Calculated properties

Within HSE06 on r²SCAN geometries, a Zn atom (bonded to 4 O; 2.99 Å from the defect) at interstitial H (charge +1; as a hydroxyl; nearest metals Zn at 2.4 Å, Ga at 2.4 Å, Zn at 2.4 Å, Ga at 2.6 Å and Zn at 3.0 Å) in a-GaZnO (Ga:Zn = 1:1) (remark: such values missed their lab check; a learned potential made the glass) is found to have a ⁶⁷Zn NQCC (C_Q) of 5.7 MHz.

CH₃CH₂CH₂ adsorbate on D0₂₃-type ZrAl₃(110), Al termination was studied in rev-vdW-DF2 (remark: this method missed its lab check), where its formation energy (reference species: CH₄(g), H₂(g)) equals 1.51 eV.

Within rev-vdW-DF2//r²SCAN+rVV10, the ligand transfer F* + GaCl3 → Cl* + GaFCl2, which hands Cl to a top La atom (originally bonded to 9 F) on LaF₃ (0001) surface (surface unit cell of 1.33 nm²) (remark: not checked against measurements) is found to have a reactant adsorption energy before reaction (negative means binding) of -1.40 eV, an E_rxn, isolated reactants to isolated products of 0.24 eV, an energy of the adsorbed product state with respect to the separated reactants of -0.54 eV and a desorption energy of the gaseous reaction product of 0.78 eV.

Within HSE06 hybrid DFT, a substitutional carbon dopant adjacent to a chromium interstitial defect in c-Si (overall spin moment 5 μB when the defect charge is +1, 4 μB when it is 0, metastable arrangement when it is 0) (remark: the pair isn't bound at some charges; a lower electronic state isn't ruled out; such barriers missed their lab check, and real ones can be far lower) is found to have a Marcus barrier for conduction-band electron capture by the +1 charge state of 0.00 eV.

Within HSE06 hybrid DFT, a sulfur dopant on a carbon site adjacent to a hydrogen interstitial defect in 4H-SiC (at a cubic (k) C lattice site, total spin moment 0 μB in the +3 charge state and 1 μB in the +2 charge state) (remark: a lower electronic state was found; it has rearranged away from the named sites; one charge is never the lowest (negative U); the pair isn't bound at some charges; one vibration describes it poorly; such barriers missed their lab check, and real ones can be far lower) is found to have a classical barrier for hole capture at charge state +2 (configuration-coordinate diagram) of 0.21 eV.

Within one-shot HSE06 on r²SCAN+rVV10 orbitals and geometries, an unsupported 5-cation-layer Hf₀.₅Zr₀.₅O₂ (111) slab cleaved from the centrosymmetric orthorhombic Pbcn phase (indexing cell: 4.9 × 5.7 × 5.2 Å, cation order: alternating Hf/Zr planes, HF coverage: 1 per 48 Å² cell on each face) (remark: not checked against measurements; the bare film is only metastable; it may have no barrier to the lower form; only metastable) is found to have an average adsorption energy E_ads per HF molecule, referenced to the clean slab (negative if favourable) of -2.347 eV.

Within HSE06 hybrid DFT, C on N's site next to C on Si's site in beta-Si3N4 in P63/m (in its lowest form at each charge) (remark: not checked against measurements) is found to have an algebraically smallest eigenvalue of Pij, the elastic dipole tensor, in the -3 charge state with EF at the valence-band edge (positive if the crystal expands) of -2.1 eV, a median eigenvalue of Pij for q = -3 and EF = Ev (positive = lattice expansion) of 11.4 eV and a largest principal value of the elastic dipole tensor in charge state -3 with the Fermi level at the VBM (positive for lattice expansion) of 14.5 eV.

An ordered monolayer of the phosphonic acid C10H6F17O3P (R-PO(OH)2 → RPO3H* + H*, R = 1H,1H,2H,2H-perfluorodecyl, H* on a surface anion) on unpassivated (110) face of rutile-structured SnO₂ (coverage 1.86 molecules nm⁻², 2 per surface cell) was studied in rev-vdW-DF2 (remark: not checked against measurements; sensitive to the slab's thickness; protons moved, so the layer isn't quite the equation's product), where its average reaction energy per adsorbate (uncoated surface and gas as reference, negative = favourable) equals -4.40 eV and its grafting energy per unit area from the vapour onto the ungrafted surface (negative = favourable) equals -8.2 eV/nm².

An O atom (bonded to 1 In and 2 Zn; 3.14 Å from the defect) at interstitial H (charge -1; as H on metal; nearest metals Zn at 1.6 Å, In at 2.1 Å, In at 2.6 Å, In at 3.0 Å and In at 3.4 Å) in amorphous indium gallium zinc oxide with an atomic ratio of In:Ga:Zn = 2:1:2 was studied in LAK on r²SCAN geometries (remark: such values missed their lab check; a learned potential made the glass; usually not the lowest form at this charge), where its oxygen-17 quadrupolar coupling C_Q equals 4.67 MHz.

Within PBE0-D3(BJ)/SMD//B3LYP-D4, the oxidation of the Si–Ge bond in SiH₃-GeH₃ (a cluster model of SiGe) by aqueous H₂O₂ in the presence of F⁻ (3 extra explicit H2O, preassociated etchant at 1 mol/L, multistep oxidation) (remark: this method missed its lab check; the change with temperature is unreliable; ωB97M-V's barriers for Ge and SiGe are far above those from measured etch rates) is found to have a log₁₀(k_TST/s⁻¹) per bond (80 °C, [preassociated etchant] = 1 M) of -1.9.

An ordered alloy with Ge substituting for 1 of 8 In atoms in InP in F4̄3m, #216 (F4̄3m In₇GeP₈ cell, zero net charge, [111] tensile loading, transverse and shear stresses relaxed) was studied in r2SCAN meta-GGA, where its σ_true (tension, ε = 1%) equals 0.85 GPa, its σ_true (tension, ε = 2.5%) equals 2.13 GPa, its σ_true (tension, ε = 5%) equals 4.33 GPa, its σ_true (tension, ε = 7.5%) equals 6.49 GPa, its σ_true (tension, ε = 10%) equals 8.44 GPa and its σ_true (tension, ε = 12.5%) equals 10.0 GPa.

a ferroelectric Pca2_1 HfO₂(111) film sandwiched between Ru(0001) electrodes under short-circuit conditions (6 cation planes thick, hcp Ru strained to fit the film, abrupt single-domain model, polarization counted from cubic fluorite, with 1/2 O added and 1/2 H added for each outermost cation at its top interface, polarized toward the top interface) was studied in LDA on r²SCAN+rVV10 geometries (remark: not checked against measurements; includes any change in the interface's reconstruction), where its energy change from the stoichiometric interface relative to O₂ and H₂ at 0 K, uncorrected equals -3.69 eV per OH added.